Compound; System; Functional; Remark; Base-10 logarithm of the rate constant for desorption of the intact molecule in s⁻¹ at 150 °C; Base-10 logarithm of the rate constant for desorption of the intact molecule in s⁻¹ at 250 °C; Base-10 logarithm of the rate constant for desorption of the intact molecule in s⁻¹ at 350 °C
bare W(110); "tetraisopropoxohafnium adsorbed on a full inhibitor layer of butanethiol (bound by BuSH → C4H9S* + ½ H2; 6.1 per nm²), 1.48 nm² cell"; transition-state theory on optB88-vdW//r²SCAN+rVV10; "not checked against measurements; with estimated vibrations"; 9.1; 11.2; 12.6